Computed values

1. CdI2-type hafnium(IV) sulfide, Ti incorporated on the Hf sublattice: HSE06 (remark: this method missed its lab check on levels) E_ZPL (hole capture, initial charge -1) 1.39 eV, reorganization energy for hole capture by the q = -1 defect 0.43 eV, average phonon energy for hole capture in charge state -1 36 meV, lower bound on the electron–phonon coupling strength (Huang–Rhys S) for hole capture at defect charge -1 12.2, classical barrier for nonradiative hole capture in charge state -1 0.52 eV, peak emission energy Eem for hole capture at charge -1 (if radiative) 0.95 eV
2. a-InZnO (In:Zn = 2:1), O atom (bonded to 3 In and 1 Zn; 3.15 Å from the defect) at an O vacancy holding one H (charge -1; as H on metal; the missing O was bonded to 2 In and 2 Zn; nearest metals Zn at 1.8 Å, In at 1.8 Å, Zn at 2.3 Å, In at 2.3 Å and Zn at 3.3 Å): HSE06 on r2SCAN geometries (remark: such values missed their lab check; a learned potential made the glass; the structure isn't a minimum in HSE06; it may ionize in a larger cell; metals trap two of the electrons, and in HSE06 such forms are almost never as stable as charge +1) ¹⁷O quadrupole coupling constant (C_Q) 0.61 MHz
3. inward diffusion of S at the ferromagnetic Ni(100) surface, 1.8 S atoms/nm², from its most stable site on the surface to that 2.15 to 4.3 Å deep: RPBE + harmonic transition-state theory on rescaled rev-vdW-DF2 geometries and vibrations (remark: not checked against measurements; rough, as the saddle is mainly a motion of other atoms; the saddle leads to a state with a displaced host atom) log₁₀ rate constant (s⁻¹) at 200 °C -30.0, log₁₀ rate constant (s⁻¹) at 300 °C -22.5, log₁₀ rate constant (s⁻¹) at 400 °C -17.3
4. Zn and Ge co-doped wurtzite AlN (25% and 25% of cation sites, respectively), unstressed, one Al24Zn12Ge12N48 SQS, uniform polarity inversion across the flat-layer hexagonal state: r2SCAN+rVV10 volume per cation site at the transition state 20.84 Å3, lattice parameter ratio c/a of the transition-state structure 1.332, theoretical VBM–CBM gap (at the transition state) 1.00 eV